Task: estimate the r2SCAN+rVV10 result for the ligand transfer F* + HCOOH → HCOO* + HF, which hands HCOO to a top Si atom (originally bonded to 3 O and 1 F) on crystalline SiO₂ in the α-cristobalite form, (101) face, with 4.9 F atoms/nm² (1.63 nm² cell).
Answer: Bader charge of the reacting Si at the TS 3.37 e, Bader charge of the reacting F at the TS -0.79 e and Bader charge of the reacting H at the TS 0.70 e